Simulation summary

- Hf2 S5 Se1 Sn1, neutral vacancy on the Hf sublattice (next to 6 S) in a sheet, 27-atom supercell: DFT-r2SCAN (remark: doubtful) electron affinity 5.14 eV
- N2 S1 Th2 (space group P-3m1, no. 164), (11-20) surface, 15.9 Å slab: DFT-HSE06 electron affinity 1.79 eV
- Cs4CrTe4 (space group I-42m), (110) surface, 10.6 Å film: DFT-HSE06 (remark: doubtful: the step to a band edge, which was taken from another method's bands, may not hold here) electron affinity 2.87 eV
- Cd4 Mg1 O5, (001) thin film, ~9 Å thick, outermost Cd replaced by Zn: DFT-HSE06 electron affinity 4.47 eV